Computed values

compound	space group	system	method	formation energy [eV]
orthorhombic KVH₂P₂O₆	Cmc2₁, #36	neutral phosphorus vacancy, lattice site 4a (0 0.5 0.85), μ_P at the P-rich limit	r2SCAN+U	4.0
cubic LiBC₄N₄	P4̄3m, #215	neutral carbon vacancy, in the carbon-rich limit	r2SCAN meta-GGA	0.4